Calculated properties

formula; symmetry; system; functional; remark; result
GaAlP2; P3m1, No. 156; neutral vacant Ga site (site 2 of 2), simulation box of 32 atoms; DFT-PBE; doubtful: the moment doesn't fit the electron count, so bands are partly filled on this k-mesh; "total spin moment per cell 1.121 μ_B; max. atomic spin moment m_s 0.205 μ_B"
GeSiN2O; P1; -; DFT-PBEsol; doubtful: it relaxed to a cell whose proportions differ from the given one's by over 8%; "theoretical max. energy gap near E_F 3.716 eV; theoretical gap between the highest occupied and lowest unoccupied levels 3.716 eV"